Calculations on barium lead mercury fluoride (BaPbHgF₆) in P3m1 with r²SCAN yield a magnetization M of 0.00 μB per atom.